Q: What does MACE-MPA-0 (machine-learned potential) give for ordered Sc₀.₆Ga₀.₄N (Immm, no. 71)?
A: The V/N is 10.8 Å³/atom.

Q: What does PET-MAD-S 1.6 (machine-learned potential) give for ScAg₄ (I4/m, no. 87)?
A: The heat of formation is -0.19 eV/atom.

Experimentally, ZrSi2 (Cmcm) has a formation enthalpy of -151.1 kJ/mol (orthorhombic).
Task: estimate the PBEsol result for ZrSi₂ (zirconium disilicide) (Cmcm, no. 63) (remark: doubtful: it includes the strain energy of another functional's geometry).
Answer: heat of formation -0.76 eV/atom

Q: What does GFN1-xTB (tight binding) give for WSSe (P3m1, no. 156)?
A: The total energy with respect to the P6̄m2 configuration with 30% unlike-atom pairs is 14.72 meV/atom.